Computed values

compound & case & theory & remark & HOMO offset relative to the polar orthorhombic Pca2_1 phase, with levels aligned at the anions [eV] & lowest unoccupied level relative to that of the polar Pca21 phase, aligned at the anions [eV] \\
\hline
tetragonal polymorph of HfO$_{2}$ (P42/nmc) with 6.25% of its cation sites taken by In and 6.25% by Nb & σ = 0, single SQS configuration, Hf$_{28}$In$_{2}$Nb$_{2}$O$_{64}$ & HSE06 on r2SCAN+rVV10 geometries & not checked against measurements; the tetragonal cell is distorted, and is tetragonal only on average & -0.07 & -0.02 \\